Computed values

We ran HSE06 on N on O's site near the interface of amorphous Al2O3 on β-Ga2O3(-201) (5.9 Å into the β-Ga2O3 from interface 1) (remark: one site in one model; this method missed its lab check) and found that its transition level above valence band of β-Ga2O3 (+1/0) is 1.09 eV and its transition level above valence band of β-Ga2O3 (0/-1) is 1.67 eV.